Simulation summary

A neutral Au vacancy (site 3 of 3) in Sr2Au4ZnGe3 in P-4m2 (30-atom cell, from the pure elements) was studied in PBEsol, where its E_f equals 1.36 eV.
Within HSE12s, a (101̄0) slab of Zn₂MgO₃ in #164 (film thickness 7.8 Å) is found to have an IP of 7.04 eV.
Within optPBE-vdW, a gallium atom occupying a gold lattice site (8-fold site) in Au₅MnY₃ in #148 (1/20 substitution) is found to have a DOS within ~0.4 eV of EF of 0.630 states/eV per atom, a degree of spin polarisation around EF of -12.45 %, a total spin magnetic moment of the cell of 15.5 μ_B and a maximum site-projected spin moment of 3.806 μ_B.
Within HSE06, the (11-20) surface of Mo4C3 in R3m (6.0 Å film) (remark: doubtful: it includes the strain energy of another functional's geometry) is found to have an E_surf of 2.68 J m-2.
Within r²SCAN, a magnesium atom occupying a tin lattice site in A15 SnNb₃ (1/8 substitution) is found to have a DOS within ~0.4 eV of EF of 1.120 states/eV per atom.
A neutral hydrogen interstitial defect in BiOsBaO₆ in #149 (27-atom host supercell) was studied in HSE06, where its DOS within ~0.4 eV of EF equals 0.106 states/eV per atom, its degree of spin polarisation around EF equals 72.67 %, its total spin magnetic moment of the cell equals 2 μ_B and its maximum site-projected spin moment equals 0.426 μ_B.
Within HSE06, Co₂RuTa in #139 is found to have a DOS within ~0.2 eV of EF of 0.473 states/eV per atom and a ⟨vF⟩ of 4.956 10⁵ m/s.
Within r²SCAN, a lead atom occupying a germanium lattice site in Cs₂GeSb₂ in #15 (1/6 substitution) is found to have a substitutional energy of 0.19 eV.